compound & symmetry & method & remark & result \\
\hline
Hf$_2$PbBaO$_6$ & Cm & vdW-DF3-opt1 & doubtful & reciprocal of the direction-averaged inverse hole effective mass 3.837 m₀ \\
PbInIr$_2$ & P4/mmm & MACE-MPA-0 (machine-learned potential) & without LO-TO splitting & ω$_{max}$(Γ) 160 cm^-1 \\